Q: What does r²SCAN+rVV10 give for the (01-15) surface of Y2TeS (space group R3m)?
A: The surface energy is 0.9 J/m2.

Task: estimate the r2SCAN meta-GGA result for a (11-26)-oriented surface of Li2ZrWO6 (space group No. 146).
Answer: surface energy 1.4 J/m2

Task: estimate the r2SCAN meta-GGA result for the (210) surface of Hf6Os7Al16 (space group Fm-3m).
Answer: surface energy 2.1 J/m2

Task: estimate the r²SCAN+rVV10 result for a (100)-oriented surface of potassium pentafluoroaluminate (space group No. 123) (remark: may be polar).
Answer: surface energy 1.4 J/m2

Task: estimate the r²SCAN+rVV10 result for the (111) surface of K3SbS3 (space group P213).
Answer: surface energy 0.4 J/m2

Task: estimate the r2SCAN meta-GGA result for a (101)-oriented surface of SrGa2Te4 (space group No. 82).
Answer: surface energy 0.3 J/m2

Q: What does r2SCAN meta-GGA give for a (211)-oriented surface of K4Si23 clathrate?
A: The surface energy is 0.7 J/m2.

Task: estimate the r²SCAN+rVV10 result for a (0001)-oriented surface of Sc3Te4 (space group No. 160).
Answer: surface energy 0.1 J/m2

Task: estimate the r2SCAN meta-GGA result for a (112)-oriented surface of ZnIn2SnN4 (space group No. 121) (remark: may be polar).
Answer: surface energy 1.8 J/m2

Q: What does r2SCAN meta-GGA give for the (112) surface of LaMg6Sn2 (space group P4/mmm)?
A: The surface energy is 0.7 J/m2.

Task: estimate the r2SCAN meta-GGA result for a (010)-oriented surface of VAlB (space group No. 63).
Answer: surface energy 1.4 J/m2

Task: estimate the r2SCAN meta-GGA result for a (10-1)-oriented surface of Ga2Se5 (space group No. 12).
Answer: surface energy 0.0 J/m2